Compound  Space group  Case  Method  ZPL (e⁻ capture at q = +1) [eV]  Franck-Condon shift d_FC for capture of an electron by a center of charge +1 [eV]  Mean phonon energy ħω for electron capture at q = +1 [meV]  Huang–Rhys factor (lower bound) for electron capture in the +1 charge state  Classical CC-diagram barrier to nonradiative electron trapping by a defect of charge +1 [eV]  Emission peak energy for radiative electron capture in charge state +1 [eV]
C3N6Sc2  R-3c  point defect Al_Sc  r2SCAN with HSE06 band edges  4.05  0.76  67  11.5  3.53  3.28